DFT results

Within HSE06, Ca₂BiNbO₆ (C2/m) is found to have a volume per atom of 14 Å³/atom. Within PET-MAD-S 1.6 (machine-learned potential), SrAu₄Bi₄ (I4/m) is found to have a volume per atom of 28 Å³/atom.